First-principles data

crystal, symmetry, method, enthalpy of formation [eV atom⁻¹]
B2 VRu, Pm-3m, LAK, -0.33
V4SiTe8, #216, PET-OMat-S (machine-learned potential), -0.29
LuAgO, P4/nmm, DFT (PBEsol), -2.02
Zn5OSe4, #119, MACE-MPA-0+D3(BJ) (machine-learned potential), -0.79